CaYCrO<sub>4</sub> (Pc, monoclinic)
functional: HSE06
spin-alignment-induced bandgap narrowing in HSE06: 0.58 eV
HSE06 energy gap of the FM spin configuration: 4.02 eV

CaBe2N2 (P-3m1)
functional: HSE06
theoretical minimum direct band gap: 4.25 eV
crystallographic density D<sub>x</sub>: 3.16 g/cm³
decomposition energy (negative if stable): 89 meV/atom

CuMnO(PO<sub>4</sub>) (C2/c, monoclinic)
functional: a test of r2SCAN's magnetic order (no splitting calculated)
HSE06 mean altermagnetic band splitting: 0.000 eV

NaMoSi2O6 (C2/c)
functional: r2SCAN
cell volume per atom: 11.4 Å^3/atom